First-principles data

Q: What does r2SCAN+rVV10 give for Rb4NaNp3Se8 in No. 166?
A: The magnetic moment is 0.6 Bohr magnetons per atom.

Q: What does DFT-r2SCAN give for Ti6Ir5Zn in No. 12?
A: The nearest-neighbour bond length d(Ti–Ir) is 2.56 Å and the nearest-neighbour bond length d(Ti–Zn) is 2.69 Å.